DFT results

Within LDA, monoclinic In<sub>2</sub>Ga<sub>3</sub>N<sub>3</sub>As<sub>2</sub>(010) surface (space group Cm) (film 7.2 angstroms in thickness) is found to have an EA of 4.44 eV.

Within PBEsol, wurtzite copper(I) hydride(11-20) surface (film 5.7 angstroms in thickness) is found to have an EA of 3.54 eV.

The (10-11) surface of hexagonal diamond Si (space group P63/mmc) (13.2 Å film, hydrogen-capped) was studied in HSE06, where its EA equals 3.60 eV.

A freestanding sheet of rhombohedral BaBi<sub>2</sub>O<sub>4</sub> (space group R-3m) (number of layers: 3) was studied in r2SCAN+rVV10, where its EA equals 2.05 eV.

rhombohedral Pb<sub>3</sub>CdS<sub>2</sub>Se<sub>2</sub>(11-20) surface (space group R-3m) (film 6.2 angstroms in thickness) was studied in r²SCAN, where its EA equals 4.32 eV.

The (100) face of tetragonal AcOBr (actinium oxybromide) (space group P4/nmm) (film 10.7 angstroms in thickness) was studied in PBEsol, where its EA equals 1.62 eV.

A freestanding sheet of ZrSnS<sub>4</sub> was studied in r²SCAN, where its EA equals 6.27 eV.

Within HSE12, a Br-for-I substitution (BrI) (2-fold site) in a sheet of ScOI (scandium oxyiodide) (doped with 12.5% bromine) (remark: doubtful) is found to have an EA of 3.13 eV.

tetragonal AgZn<sub>2</sub>GaO<sub>4</sub>(100) surface (space group I-42m) (film 7.2 angstroms in thickness) was studied in HISS, where its EA equals 5.47 eV.

Within HSE06+D3, a freestanding sheet of monoclinic Mo<sub>3</sub>S<sub>5</sub>Te (space group Cm) (1L) (remark: doubtful) is found to have an EA of 3.49 eV.

The (010) surface of IrF4 (space group Fdd2) (11.9 Å film) was studied in r²SCAN, where its EA equals 7.18 eV.

The (001) surface of K2TlCl3 (space group Immm) (6.7 Å film) was studied in HSE06, where its EA equals 1.10 eV.

The (100) surface of RbK₂OsO₄ (space group #119) (thickness t = 6.3 Å) was studied in HSE06, where its EA equals 2.41 eV.

Within PBEsol, monoclinic Zn<sub>2</sub>ZrF<sub>8</sub>(001) surface (space group C2/m) (film 8.5 angstroms in thickness) is found to have an EA of 3.44 eV.

Within PBEsol, a Cl-for-Br substitution (ClBr) (next to 1 Ca and 2 Pb) in a sheet of Ca<sub>2</sub>PbBr<sub>6</sub> (1 in every 18 substituted) is found to have an EA of 3.43 eV.

Within HSE06, tetragonal In<sub>2</sub>Ga<sub>2</sub>BAs<sub>5</sub>(100) surface (space group I-4m2) (film 7.9 angstroms in thickness) is found to have an EA of 4.15 eV.

A P-for-Se substitution (PSe) (site 2 of 6) in a sheet of ScBi<sub>2</sub>SbSe<sub>6</sub> (1 in every 24 substituted) was studied in HISS (remark: doubtful), where its EA equals 6.18 eV.

Within PBEsol, the (001) face of monoclinic CdAs<sub>2</sub> (cadmium diarsenide) (space group P2<sub>1</sub>/c) (film 4.1 angstroms in thickness) is found to have an EA of 4.51 eV.

monoclinic Ni<sub>5</sub>O<sub>8</sub>(100) surface (space group C2/m) (film 13.5 angstroms in thickness) was studied in r²SCAN (remark: not the ground state), where its EA equals 5.03 eV.

orthorhombic PbSnS<sub>2</sub>(100) surface (space group Pmmn) (film 8.2 angstroms in thickness) was studied in PBEsol, where its EA equals 3.51 eV.

The (001) face of monoclinic LaScO<sub>3</sub> (lanthanum scandium oxide) (space group P2<sub>1</sub>/m) (film 12.8 angstroms in thickness) was studied in r2SCAN+rVV10, where its EA equals 1.57 eV.

The (110) surface of Rb2KCoH6 (space group Fm-3m) (11.7 Å film) was studied in HISS, where its EA equals 1.30 eV.

monoclinic PbGe<sub>2</sub>F<sub>6</sub>(010) surface (space group C2/m) (film 10.4 angstroms in thickness) was studied in PBEsol, where its EA equals 2.42 eV.

Within PBEsol, the (100) surface of SrBe2N2 (space group I4/mcm) (5.6 Å film) is found to have an EA of 3.00 eV.